Calculated properties

When an O atom (bonded to 1 In and 2 Ga at 1.84 to 2.18 Å) in a-InGaO (In:Ga = 1:1) (sample 3, generated by quenching, no defect introduced) is calculated with r²SCAN (remark: such values missed their lab check; a learned potential made the glass), the ¹⁷O quadrupole coupling constant (C_Q) is 5.72 MHz and the electric-field-gradient (EFG) asymmetry η is 0.44.
We ran r²SCAN+rVV10 on HCl on Ru(0001) with every fcc hollow filled by H (coverage 0.99 × 10¹⁴ cm⁻², molecular state) and found that its total Bader charge summed over the adsorbate atoms, net of nuclear charge is -0.03 e and its Δφ upon adsorption is 0.42 eV.
We ran PBEsol ΔSCF on r²SCAN+rVV10 geometries on an O atom (bonded to H and C, and to Al of the surface) of intact adsorbed BuOH on amorphous Al2O3 surface at a coverage of 7.2 OH per nm² (0.90 nm⁻² coverage) (remark: not checked against measurements; one small patch, and a learned potential made the glass; the surface is metastable, as it has a lower form) and found that its core-level O 1s binding-energy shift (relative to O bonded to H and C in gaseous BuOH) is 0.74 eV.
We ran r²SCAN on r²SCAN+rVV10 geometries on adsorbed atomic F on clean (100)-oriented TiN surface (0.86 nm⁻² coverage) and found that its work function (WF) of the surface with the adsorbed species is 3.25 eV.
We ran r²SCAN on the V_Ni–O complex in AlNi [Pm-3m] (4 Al and 1 Ni around the oxygen atom) (remark: rough, from a coarse k-mesh) and found that its Ω_rel is 0.7 Å³.
We ran HSE on a vacant Si site in 4H-SiC [P6_3mc] (ground-state structure at each charge state q) (remark: the spin is unsure; not checked against measurements) and found that its relaxation volume in charge state 0 is 3.6 Å³, its slope of the defect formation energy versus biaxial strain in the (001) plane (tensile positive) for charge state 0 is -95 meV/%, its strain derivative of the defect formation energy for uniaxial stress along [100] (tensile strain positive), charge state 0, minimum over defect orientations is -53 meV/% and its strain derivative of the defect formation energy for uniaxial stress along [100] (tensile strain positive), charge state 0, maximum over defect orientations is -30 meV/%.
We ran r²SCAN+rVV10 on one H2O molecule in amorphous SiOCN with 11 at.% H (Si40O40N18C10H14 model) (lowest-energy solute site in one amorphous cell, centred 2.21 Å from the nearest atom of the solute-free host, minimum solute–host separation r(H–O) = 1.85 Å) (remark: not checked against measurements; the glass is a bond-switching model; for the intact gas, which may also react with the glass) and found that its E_sol (vs. free gas, < 0 if bound) is -0.80 eV and its change in zero-point energy on dissolution is 0.10 eV.
We ran r²SCAN ΔSCF on C on O's site next to Ge on In's site in bixbyite In2O3 [Ia-3] (charge +3, on the In site with 6 O at 2.13 to 2.23 Å, atom: Ge with 2 O at 1.89 to 1.91 Å and 1 C at 1.96 Å, part of the defect) (remark: such values missed their lab check) and found that its ΔEB(Ge 2p) relative to Ge_In (q = +1) is -0.30 eV, its Ge 2p BE shift due to initial-state effects, relative to the Ge-on-In defect at q = +1 is 0.13 eV and its core-hole screening contribution to the Ge 2p binding-energy shift with respect to substitutional Ge_In with charge +1 is -0.43 eV.
When F adatom on a bare GaP(110) slab (adsorbate density 0.80 nm^-2) is calculated with r²SCAN+rVV10, the E_def(surface) is 0.99 eV, the interaction term of the adsorption energy, with adsorbate and surface in their deformed geometries is -4.66 eV, the non-local van der Waals contribution to the adsorption energy is -0.05 eV, the change in zero-point vibrational energy on adsorption is 0.05 eV and the highest harmonic wavenumber of the adsorbate is 629 1/cm.
We ran r²SCAN+rVV10 on the reaction C3H9OSi* + H* → C3H10OSi at a full inhibitor layer of (diethylamino)trimethylsilane (bound by SiMe3(NEt2) + H* → SiC3H9* + C4H11N; 2.8 per nm²) on a-SiO2 with a surface OH coverage of 4.1 per nm² (surface cell area 1.45 nm²) (remark: this method missed its lab check on layers' densities and losses; a lower path may exist; an unconfirmed saddle; one patch of a glass that a learned potential made; the slab has a lower form) and found that its reaction barrier is 1.49 eV.
When TS3 of the aqueous Si(NH2)3-NHSiH3 + OH⁻ reaction (Si–N cleavage, cluster model of SiN_x) (3 further explicit waters, etchant at 1 mol/L, associative path; at this point: Si-N breaks) is calculated with B3LYP-D4/C-PCM, the Si–N(leaving group) distance is 2.487 Å and the imaginary frequency magnitude is 124 1/cm.
We ran r²SCAN on HSE06 geometries on interstitial C next to interstitial O in diamond cubic Si [Fd-3m] (charge +1, spin 1/2, about Cs symmetry) (remark: sensitive to the k-mesh) and found that its combined contribution of all carbon atoms to the net spin magnetisation is 0.51 electrons, its combined contribution of all oxygen atoms to the net spin magnetisation is 0.00 electrons and its combined contribution of all silicon atoms to the net spin magnetisation is 0.49 electrons.